aqueous oxidation of the Si-Sb bond of SiH2(OH)-SbH2 (a cluster model of antimony-doped silicon) by H2SO5, 3 more explicit waters, c(etchant) = 1 mol/L, etchant preassembled, oxidation in one step / ωB97M-V/SMD//B3LYP-D4 (remark: this method missed its lab check; a lower path may exist) / Gibbs free energy barrier at 25 °C (largest rise from the reactants or any preceding minimum): 67.4 kJ mol⁻¹ / log10 of the reaction rate per bond in 1/s from the Eyring equation at 25 °C with the preassociated etchant complex at 1 M: 1.0
aqueous oxidation of the Ge-H bond in GeH3-H by H2O2 with NH3, 3 more explicit waters, c(etchant) = 1 mol/L, etchant preassembled, oxidation in one step / ωB97M-V/C-PCM//B3LYP-D4 (remark: this method missed its lab check; B3LYP-D4 and ωB97M-V disagree, so the saddle may be misplaced; probably too high, as this functional overestimates saddles with a long O-O bond; ωB97M-V's barriers for Ge and SiGe are far above those from measured etch rates) / Gibbs free energy barrier at 25 °C (largest rise from the reactants or any preceding minimum): 179.1 kJ mol⁻¹ / log10 of the reaction rate per bond in 1/s from the Eyring equation at 25 °C with the preassociated etchant complex at 1 M: -18.6